First-principles data

SiCl2I2 adsorbed on Si-terminated C54-TiSi2(111) was studied in rev-vdW-DF2, where its nearest-neighbour I_ads–Ti_surf distance equals 3.12 Å, its d(Cl–Si) in the adsorbate equals 2.05 Å and its length of the longest Si-I bond within the adsorbed species equals 2.52 Å.
Within rev-vdW-DF2, cyclo[CH(SiI2)CHCHCHCH] adsorbed on Si-terminated TiSi(210) (axes b < c < a) (remark: some starts fell apart, so it may be short-lived) is found to have a nearest-neighbour I_ads–Ti_surf distance of 2.94 Å, a nearest-neighbour Si_ads–Ti_surf distance of 2.46 Å, a shortest bond from adsorbate Si to surface Si of 2.73 Å, a nearest-neighbour C_ads–Si_surf distance of 1.98 Å, a nearest-neighbour C_ads–Ti_surf distance of 2.37 Å and a length of the longest I-Si bond within the adsorbed species of 2.84 Å.
clean TiN(100) with adsorbed SiI4 (adsorbed without dissociation, 0.86/nm²) was studied in rev-vdW-DF2 (remark: partly dissociated, with a bond stretched by over 18%; at best metastable, as a reacted form is lower in r2SCAN+rVV10), where its shortest interfacial I-Ti bond, adsorbate I to substrate Ti equals 2.86 Å.